First-principles data

We ran CCSD(T)//ωB97X-D3(BJ) on gaseous MoCpH(CO) (name: carbonyl(cyclopentadienyl)hydridomolybdenum) (remark: not checked against measurements) and found that its vertical ionization energy is 6.97 eV, its adiabatic ionization energy is 6.77 eV and its vertical electron affinity is 1.01 eV.

We ran r2SCAN on Zn at the coincidence interface of Mo(110) with Ti(0001) (one solute atom per 1.05 nm², matched at 15:14 surface cells, rotated by 0.4°, Ti strained by 1.4% and -0.6%) (remark: this method missed its lab check; an idealized interface, with no sites tried inside the Ti; the partner has distorted; may depend strongly on the coverage; the host has moments that may be an artifact) and found that its Rice-Wang change in the work of separation per solute atom (negative if embrittling) (solute on the Ti fracture surface) is 0.49 eV and its change in the work of separation per area (solute on the Ti fracture surface) is 0.07 J/m².

We ran optB86b-vdW on r²SCAN geometries on a Rh dopant on a Si site (Rh_{Si}) in orthorhombic NiSi in Pnma, orthorhombic (chemical-potential range limited by precipitation of the pure elements or by vacancies forming spontaneously, without other compounds as competing phases) (remark: not checked against measurements; may not be converged with the cell's size) and found that its solution energy (Ni-rich, Rh from bulk Rh) is 0.63 eV and its solution energy (Si-rich, Rh from bulk Rh) is 1.61 eV.

When the reaction Si2Cl6* → 2 SiCl3* on Si-terminated Mo3Si(110) precovered with 3.0 CO per nm² (1.35 nm² cell) is calculated with optB88-vdW//rev-vdW-DF2 (remark: the same calculation in rev-vdW-DF2 missed its lab check on clean surfaces' barriers; DFT didn't follow the whole path), the activation barrier from the adsorbed reactant is 0.59 eV.

When an In atom (bonded to 5 O; 3.74 Å from the defect) at interstitial H (charge -1; as H on metal; nearest metals Zn at 1.6 Å, In at 1.9 Å, In at 2.8 Å, Ga at 3.1 Å and In at 3.4 Å) in In-Ga-Zn oxide (amorphous, 3:2:1 metal atomic ratio) is calculated with LAK on r²SCAN geometries (remark: such values missed their lab check, which had only other elements; a learned potential made the glass; usually not the lowest form at this charge; includes a lasting rearrangement of the glass; the sign means little, as η is near 1), the quadrupole coupling C_Q of ¹¹⁵In is -137 MHz.

We ran LC-ωPBE-D3(BJ)/SMD//B3LYP-D4 on the acetic-acid-assisted wet-etch step in which water cleaves the Si-O bond of Si(OSiH₃)₃-OH, a cluster representing SiO₂ (associative attack at 1 molar etchant, with 3 more water molecules included explicitly) (remark: this method missed its lab check) and found that its Gibbs energy of the reactant complex relative to the separated reactants (25 °C) is 7.5 kJ/mol, its Gibbs energy of the first transition state relative to the separated reactants (Si-O forms, 25 °C) is 56.6 kJ/mol, its Gibbs energy of the intermediate relative to the separated reactants (adduct, 25 °C) is 51.5 kJ/mol, its Gibbs energy of the second transition state relative to the separated reactants (Si-O breaks and 2 H transfers, 25 °C) is 67.1 kJ/mol and its Gibbs energy of the product complex relative to the separated reactants (25 °C) is 17.0 kJ/mol.

We ran HSE06 on substitutional Ti (Ti_{C}) in cubic C in Fd3̄m, cubic (charge +1, spin 1/2, about C1 symmetry, nucleus: C with 4 C at 1.52 to 1.55 Å, 3.86 Å from the atom with the most spin, the higher in isotropic coupling's size of 2 such) and found that its isotropic ¹³C hyperfine coupling a is 16.6 MHz, its axial ¹³C hyperfine coupling b (A∥ = a + 2b) is 4.76 MHz, its net spin on the atom (in its Voronoi cell) is 0.033 electrons, its net s spin on the atom (in its PAW sphere) is 0.003 electrons and its net p spin on the atom (in its PAW sphere) is 0.023 electrons.

When interstitial H near the interface of Al2O3 on cation-terminated In0.5Ga0.5As(001) (0.1 Å into the amorphous Al2O3 from interface 1, the upper cation-terminated (001) face of In0.5Ga0.5As against Al2O3, bonded to 1 O at charge +1, bonded to 1 O at charge -1) is calculated with HSE06 (remark: one site in one model; one charge is only metastable; the H stays a proton, with its electrons on the stack's own atoms; this method missed its lab check; includes rebonding), the vertical level above valence band of In0.5Ga0.5As (charge 0 to +1) is 0.25 eV, the relaxation energy after the vertical transition (charge 0 to +1) is 0.94 eV and the mass-weighted displacement ΔQ between the charge states (+1/0) is 13.0 amu^½ Å.

When the reaction Si-H + CH3OH → Si-OCH3 + H2 of one molecule with one Si-H bond in amorphous hydrogenated silicon with 10 at.% hydrogen content (simulated as H₁₂Si₁₀₈) (for a typical Si–H bond of 1.5 Å, d(Si–H) = 1.50 Å and d(Si–Si) = 2.38, 2.39, 2.41 Å at the attacked Si, departing H coordinated to 1 Si) is calculated with transition-state theory on r²SCAN+rVV10 (remark: not checked against measurements; a learned potential made the glass; some cells of the glass have a lower form; no tunnelling or back reaction), the log10 of the rate per bond in s⁻¹ (in equilibrium with the gas at 1 bar, 400 °C) is -13.4 and the log10 of the rate per bond in s⁻¹ (in equilibrium with the gas at 1 bar, 900 °C) is -6.0.

We ran r²SCAN on HSE06 geometries on a Re dopant on an Al site (Re_{Al}) in α-Al₂O₃ in R3̄c, rhombohedral (charge -1, spin 1/2, about C1 symmetry, nucleus: O with 3 Al at 1.81 to 2.01 Å and 1 Re at 2.08 Å, 2.08 Å from the atom with the most spin) (remark: in a test radical the isotropic part was over 25% off the all-electron value) and found that its isotropic ¹⁷O hyperfine coupling a is -11.2 MHz and its axial ¹⁷O hyperfine coupling b (A∥ = a + 2b) is -5.93 MHz.

We ran r2SCAN on migration of the Ag interstitial in hexagonal MoC in P6̄m2, hexagonal and found that its Bader charge of Ag (in the lowest state) is -0.28 e, its magnetic moment of Ag (in the lowest state) is 0 μB, its relaxation volume (in the lowest state) is 20.1 Å³, its shortest Ag-C distance (in the lowest state) is 2.05 Å and its shortest Ag-Mo distance (in the lowest state) is 2.34 Å.

When the reaction Zr(CH3O)(MeCp)2(CH3)* + H* → Zr(CH3O)(MeCp)2* + CH4* on Si-terminated ZrSi2(021) (axes c < a < b) is calculated with r²SCAN+rVV10//rev-vdW-DF2 (remark: the same calculation in rev-vdW-DF2 missed its lab check; the saddle is only one stage's, and another may be higher; DFT didn't follow the whole path), the activation barrier from the separately adsorbed reactants is 1.82 eV.